Simulation summary

Crystal & Space group & Case & Functional & Remark & Result \\
\hline
MnNi5 & Cmmm & (100) surface, 5.2 Å film & r²SCAN & - & DOS near E$_F$ (about ±0.2 eV) 0.951 states/eV per atom; spin polarization around the Fermi energy -72.01 %; maximum atom-resolved spin moment 4.089 μB \\
chalcopyrite cadmium silicon diphosphide & - & substitutional Sb on the Si site, 1 in 8 & r²SCAN & - & lattice parameter a 5.731 angstrom; lattice constant c 10.67 angstrom; ⟨d⟩ from the doped site to its 4 NNs 2.572 angstrom; volume change per atom 3.077 % \\
wakefieldite (yttrium vanadate) & - & substitutional Sc on the vanadium site, 1 in 6 & BEEF-vdW & doubtful: it includes the strain energy of another functional's geometry & energy of substitution 3.93 eV \\
antifluorite Mg2Ge & Fm-3m & (110) surface, 9.0 Å film & r²SCAN & - & E$_{vac}$ − E$_{VBM}$ 3.94 eV \\